(1-ethyl-1,4-cyclohexadiene)(ethylbenzene)ruthenium adsorbed on a full inhibitor layer of butanal (bound by butanal → C4H8O*; 0.9 per nm²) on amorphous Si3N4 with 4.3 NH2 and 4.3 NH per nm² (1.16 nm² cell, gas at 10 Pa) was studied in transition-state theory on HSE06-D3(BJ)//r2SCAN+rVV10 (remark: not checked against measurements; one patch of a glass that a learned potential made; the slab has a lower form; with estimated vibrations), where its log10 of the equilibrium fractional coverage by the intact molecule at 250 °C, ignoring reactions equals -4.7.
the interfacial fluorine interstitial in coincidence-matched C54-TiSi2(001)/TiN(111) with the TiN slab terminated by Ti (one solute atom per 1.38 nm², matched at 7:19 surface cells, rotated by 4.2°, TiN strained by -3.1% and -3.6%, with a the shortest axis and c the longest) was studied in r²SCAN (remark: not checked against measurements; an idealized interface, with no sites tried inside the TiN; may not be fully relaxed; the host has moments that may be an artifact; the interface was relaxed in a higher electronic state; the conductor would break within itself first), where its energy to move a solute from an interstitial site in bulk TiSi2 to the TiN fracture surface (negative if bound) equals -5.26 eV.